Calculated properties

HfTa4VC4 (P2/m), S substituting for C (next to 2 Hf, 3 Ta and 1 V), 1 in 16
functional: DFT (PBEsol)
density of states within about 0.4 eV of the Fermi level: 0.369 states/eV per atom

AgMgBa (P4/nmm, no. 129)
functional: r²SCAN+D4
density of states within about 0.4 eV of the Fermi level: 0.718 states/eV per atom

In3Au2Sb (P-4m2, no. 115)
functional: r²SCAN+SOC
density of states within about 0.4 eV of the Fermi level: 0.346 states/eV per atom

Al3Pd5 (Pbam, no. 55), Cd at the Pd position (next to 6 Al and 7 Pd), doped with 10% cadmium
functional: HISS
density of states within about 0.4 eV of the Fermi level: 0.263 states/eV per atom

MoTi2C2Si (P6_3mc, no. 186), neutral Si-on-C antisite (next to 3 Mo and 3 Ti), 48 atoms/cell
functional: r2SCAN meta-GGA
density of states within about 0.4 eV of the Fermi level: 0.312 states/eV per atom

Mg7Ga4 (P-6m2), Pb substituting for Ga (11-fold site), 1 in 12
functional: HSE06 hybrid DFT
density of states within about 0.4 eV of the Fermi level: 0.268 states/eV per atom

Sn2Si5C (Pm), neutral Sn-on-Si antisite (site 4 of 5), 32-atom cell
functional: optB88-vdW
density of states within about 0.4 eV of the Fermi level: 0.223 states/eV per atom

Mo3CrV10Ti2 (Pmmm, no. 47)
functional: r2SCAN meta-GGA
density of states within about 0.4 eV of the Fermi level: 1.386 states/eV per atom
energy of mixing from TiV5Mo2 and TiV5Cr2 in the I4/mmm structure: 2.580 meV/atom

IrRuLa2P2O2 (P-4m2, no. 115), neutral missing Ir atom, 32 atoms/cell
functional: HSE06 hybrid DFT
density of states within about 0.4 eV of the Fermi level: 0.105 states/eV per atom

Zn2PtZr (F-43m, no. 216), Al at the Zn position (next to 4 Pt and 4 Zn), 1 in every 16 substituted
functional: DFT (PBEsol)
density of states within about 0.4 eV of the Fermi level: 0.314 states/eV per atom

RhIr4Y2B4 (Fmmm, no. 69), neutral missing Ir atom (site 2 of 2), 33 atoms/cell
functional: r2SCAN meta-GGA
density of states within about 0.4 eV of the Fermi level: 0.238 states/eV per atom

SnRh2Ti (I4/mmm, no. 139)
functional: HSE06 hybrid DFT
density of states within about 0.4 eV of the Fermi level: 0.242 states/eV per atom